Calculated properties

transition-state theory on r²SCAN+rVV10 gives the reaction Ru(tmm)(CO)3 → Ru(tmm)(CO)2* + CO* (Ru(tmm)(CO)3 = tricarbonyl(trimethylenemethane)ruthenium) at a full inhibitor layer of aniline (bound by aniline → C6H6N* + ½ H2; 5.4 per nm²), less one molecule per cell, on Cu(111) (clean surface) (1.48 nm² supercell, gas pressure 10 Pa) (remark: not checked against measurements; a surface atom is drawn up, over an unknown barrier; from a constrained structure, not a true saddle; with estimated vibrations) a log10 A (s⁻¹), reaction from the adsorbed state, 250 °C of 13.0 and a log10[k(250 °C)/s⁻¹] for the adsorbed precursor state reacting of -18.9.

HISS predicts that one added water molecule (whole or as two hydroxyls) in amorphous Ga-Zn oxide (Ga:Zn = 1:5) (at a site beside a void where it rests at charge 0 as two hydroxyls, with O bonded to Zn at 1.94 Å, Zn at 2.01 Å, Zn at 2.36 Å, and O bonded to Zn at 2.12 Å, Zn at 2.13 Å, Zn at 2.14 Å) (remark: a learned potential made the glass; not checked against measurements, and a related check on crystals missed; one site in one model) has a dissociation energy ΔE$_{diss}$ (intact molecule → two hydroxyls) of -0.74 eV.